Calculated properties

compound	symmetry	case	functional	result
ScAgSe2	I41/amd, no. 141	-2% uniaxial strain along [110]	DFT (PBE)	mean transverse strain ε_trans 1.042 %
CrHf4N5	I4/m, no. 87	-	r2SCAN meta-GGA	average DOS within approximately ±0.2 eV of the Fermi level 0.327 states/eV per atom; spin polarization around the Fermi energy 22.43 %; highest spin moment of any atom 3.032 μB